crystal & system & functional & remark & result \\
\hline
hydroxylated anatase TiO$_{2}$(001) surface (4.7 terminal OH/nm²) & N atom (in C9H24N3Ti; bonded to 2 C and Ti; one of 3 alike) of the adsorbed product of the step O-H* + Ti(NEtMe)4 → O-Ti(NEtMe)3* + HNEtMe, coverage 0.78 per nm² & r2SCAN+rVV10 & the real surface's full reconstruction is left out; the product may have lower forms & N-C bond length (min) 1.44 angstrom; longest N–C bond length 1.46 angstrom; length of the N–Ti bond 1.88 angstrom; vertical position with respect to the top non-H surface atom prior to adsorption 2.4 angstrom \\
Ru(0001) fully covered with fcc-site H & N atom (in C8H23N2Si; bonded to 2 C and Si) of reacted SiH2(NEt2)2 (turned into C8H23N2Si (with H from the slab, on Ru)), coverage 0.63 per nm² & r2SCAN+rVV10 & other products may be lower & N-C bond length (min) 1.46 angstrom; longest N–C bond length 1.47 angstrom; length of the N–Si bond 1.72 angstrom; vertical position with respect to the top non-H surface atom prior to adsorption 3.4 angstrom \\